Simulation summary

At the HSE level, La2Bi4O9 (space group C2, no. 5) shows a calculated least direct gap of 2.56 eV and a calculated band gap with spin-orbit coupling of 2.39 eV.
At the r²SCAN level, the (110) face of RhZn (space group Pm-3m, no. 221) shows an adsorption energy of H by r2SCAN of -0.80 eV, an adsorption energy of S by r2SCAN of -1.775 eV and an adsorption energy of H less that of S by r2SCAN of 0.97 eV.
According to HSE, V2P3O10 (space group P21/m, no. 11) has a calculated band gap of 1.72 eV.
At the r²SCAN level, Ca5Zn6 (space group Cmmm, no. 65) shows an energy of formation of -0.26 eV per atom.
At the r2SCAN+U level, Ho8Cr7O28(PO4) (space group I222, no. 23) (remark: 4f moments left out) shows a largest atomic moment of 0.80 μB, a magnetisation of 0.13 T and a lead of parallel spins over the best other order of 4 meV per magnetic atom.
At the r²SCAN level, Ca5Au4 (space group P21/c, no. 14) shows a shear modulus of 17 GPa and a Young's modulus of 45 GPa.
At the r²SCAN level, Ag2MgGeSe4 (space group Pc, no. 7) shows an electronic permittivity by r2SCAN of 6.82.
According to r²SCAN, PdSc7W12O48 (space group P1, no. 1) has a density of 4.56 g/cm³, an energy above competing phases of 21 meV/atom and a cohesive energy of 6.53 eV/atom.
At the HSE06 with spin-orbit coupling level, InTaSe2 (space group P-6m2) shows a calculated band gap of 0.00 eV.
At the r²SCAN level, LaSnBi (space group Cmcm, no. 63) shows a surface energy of the lowest termination of the easiest face of 0.64 J/m².
According to r²SCAN, Y10RhAl3 (space group P63/mmc, no. 194) has an energy of formation of -0.37 eV per atom.
Experimentally, Cd2P2Se6 (R-3) has a band gap of 2.28 eV (rhombohedral). At the G0W0 with spin-orbit coupling level, cadmium phosphorus triselenide (space group R-3, no. 148) shows a calculated band gap of 2.39 eV.